First-principles data

formula; symmetry; system; theory; result
Fe3Co2Pd; Cmmm; on the lattice of Fe3Co2Ni; GGA-PBE; total magnetic moment per atom 2.04 μ_B/atom
YAH (yttrium orthoaluminate); -; -; GGA-PBE; "Voigt–Reuss–Hill shear modulus 83.76 GPa; aggregate Young's modulus Y (VRH) 216.1 GPa; total-energy difference E − E_R-3c 46.60 meV/atom"